crystal, symmetry, case, method, remark, result, measured
Ta4WRu3, P4/mmm, -, HSE, -, electronic DOS in a window of about ±0.4 eV centered on the Fermi energy 0.642 states/eV per atom; maximum phonon frequency at Γ (simulation cell) 219.3 cm⁻¹, -
Ag2AlGaS4, P2221, superlattice period 2 + 2, GGA-PBEsol, -, electron effective mass m* 0.18 m_0, -
CdHgSe2, P4/nmm, 4 + 4 superlattice, TM, -, electronic DOS in a window of about ±0.4 eV centered on the Fermi energy 0.390 states/eV per atom, -
PbTiS3, Pm-3m, -, r²SCAN, -, calculated density 5.410 g/cm3; mean nearest-neighbour distance 2.577 Å; lattice constant a 4.759 Å; Pb–neighbour distance averaged over the 12 closest atoms 3.365 Å, PbTiS3 (tetragonal): density 5.74 g/cm³ (calculated from X-ray cell)
Ti3Sn, Pm-3m, -, LDA, doubtful: it includes the strain energy of another functional's geometry, formation energy from the elements -0.29 eV atom⁻¹, -
Sn4S2Se5Te, P3m1, -, r2SCAN+D3(BJ), -, electronic DOS in a window of about ±0.4 eV centered on the Fermi energy 0.138 states/eV per atom, -
AlGaSe2Te, R3m, -, vdW-DF-cx, doubtful: the gap is so narrow that the bands may be crossed or inverted, theoretical band gap 0.03 eV, -
Cd2SeS, P3m1, 2 + 2 superlattice, HSE, -, G_VRH 17.13 GPa; VRH Young's modulus 46.47 GPa; Poisson's ratio (Voigt–Reuss–Hill average) 0.356; polycrystalline P-wave velocity 3.874 km s⁻¹; transverse wave speed c_T in a polycrystalline solid 1.830 km s⁻¹; elastic Debye temperature θ_D 203.7 K, -
Ru2NiPt8Au, Pmm2, superlattice period 1 + 1, PET-OMat-S (machine-learned potential), -, V/N 15.2 A^3/atom, -
RbKNb2O6, Amm2, superlattice period 2 + 2, HSE, -, electron effective mass m* 0.58 m_0, -
SbInO3, R3c, -, r²SCAN, -, formation energy from the elements -1.60 eV atom⁻¹, -
TaNbCr4, F-43m, -, revTPSS, -, electronic DOS in a window of about ±0.4 eV centered on the Fermi energy 1.068 states/eV per atom, -
Lu3PbC, Pm-3m, -, mBEEF, -, electronic DOS in a window of about ±0.4 eV centered on the Fermi energy 0.408 states/eV per atom, -
Ba2PtCuBi2, P-6m2, -, PET-MAD-S 1.6 (machine-learned potential), -, G_VRH 22.96 GPa; VRH Young's modulus 59.65 GPa; c11 92.54 GPa; c12 51.86 GPa; c13 26.40 GPa; c33 66.41 GPa, -
Pd2NiPtSi2, Pmm2, 3 + 3 superlattice, r2SCAN+rVV10, -, electronic DOS in a window of about ±0.4 eV centered on the Fermi energy 0.198 states/eV per atom, -
SrNiSnGe2, I4mm, -, GGA-PBEsol, -, electronic DOS in a window of about ±0.4 eV centered on the Fermi energy 0.359 states/eV per atom, -
Hg4SeTe3, P3m1, -, SevenNet-l3i5+D3(BJ) (machine-learned potential), -, V/N 33.9 A^3/atom, -
HfZrCu2Ga2, P-3m1, 1 + 1 superlattice, GGA-PBEsol, -, bulk modulus K 137 GPa, -
wurtzite-derived zinc antimony nitride, -, -, GGA-PBEsol, doubtful: the gap is so narrow that the bands may be inverted, electron effective mass m* 0.04 m_0, -
CsKNbVN4, F-43m, superlattice period 1 + 1, HSE, -, formation energy from the elements -0.84 eV atom⁻¹, -
AgIn, Pnma, -, HSE, -, electronic DOS in a window of about ±0.4 eV centered on the Fermi energy 0.284 states/eV per atom, -
Rb2InGaAs2H2, P3m1, 1 + 1 superlattice, PET-OMAD-S (machine-learned potential), -, formation energy from the elements -0.35 eV atom⁻¹, -
FeNiCo6Al4, Pmmm, superlattice period 1 + 1, r²SCAN, -, theoretical band gap 0.00 eV, -
MgHf2, R-3m, -, GGA-PBEsol, -, V/N 22.0 A^3/atom, -